K2GaIO6 (Fm-3m)
functional: NEVPT2
energy of Cr³⁺'s ⁴T2 band: 1.38 eV
energy of Cr³⁺'s ⁴T1(F) band: 2.22 eV

elpasolite Cs2NaScF6 (Fm-3m)
functional: NEVPT2
energy of Cr³⁺'s ⁴T2 band: 1.96 eV
energy of Cr³⁺'s ⁴T1(F) band: 2.97 eV

ScSbF8 (C2/m)
functional: NEVPT2
energy of Cr³⁺'s ⁴T2 band: 1.76 eV
energy of Cr³⁺'s ⁴T1(F) band: 2.77 eV